DFT results

Calculations on Ca6N2Te3 in I4/mmm, #139 with r²SCAN+rVV10 yield a distance to the next valence band of 0.00 eV.
Calculations on AlBH5NO9P2 in P2_1/c, #14 with r2SCAN meta-GGA yield a distance to the next valence band of 0.00 eV.
Calculations on Cs2Mo3O12Te in P6_3, #173 with r2SCAN meta-GGA yield a distance to the next valence band of 0.00 eV.
With r²SCAN+rVV10, we obtain for Rb2PbCl4F2 in C2/m a distance to the next valence band of 0.01 eV.
With r²SCAN+rVV10, we obtain for F3O4SSb in P2_12_12_1, #19 a distance to the next valence band of 0.00 eV.
Calculations on C10H10F6N2O4 in P21/c with r²SCAN+rVV10 yield a distance to the next valence band of 0.00 eV.
Calculations on Ba3GaN3 in P6_3/m, #176 with r2SCAN meta-GGA yield a distance to the next valence band of 0.01 eV.
With r²SCAN+rVV10, we obtain for C16H14N4OS in P-1, #2 a distance to the next valence band of 0.03 eV.